{"compound": "YScSe3", "space_group": "P2/m", "method": "r2SCAN+rVV10", "volumetric mass density [g/cm³]": 4.72, "E_hull (compound itself excluded from the hull) [meV per atom]": 16, "cohesive energy of the solid [eV per atom]": 5.40}
{"compound": "SiCH5Cl", "space_group": "Cmc2_1", "method": "r2SCAN+D4", "cell volume per atom [Å^3/atom]": 14.2}